Calculated properties

TaO2Br (Cmcm) was studied in r²SCAN+rVV10, where its Br quadrupolar coupling magnitude equals 195 MHz and its highest zero-field quadrupole resonance frequency of the Br nuclei equals 98.9 MHz.